DFT results

compound  space group  system  method  remark  energy of substitution [eV]
intermetallic Sr2Rh3Sn  R-3m  point defect Na_Sr, 1-in-8 replacement  PET-OMat-S (machine-learned potential)  -  1.06
Pb3SnSSe3  Pmm2  As substituting for Se (site 2 of 3), 1 in 12  r²SCAN  doubtful: the cells may differ in a second way, such as a distortion that only some of them made, so their differences needn't come from the stated change  1.17
Al7P5As2  Cm  point defect Sn_Al (site 6 of 7), 1-in-21 replacement  GGA-PBEsol  doubtful  1.73
Sc7Si2Te2  Imm2  point defect P_Te (7-fold site), 1-in-6 replacement  HSE  -  -0.34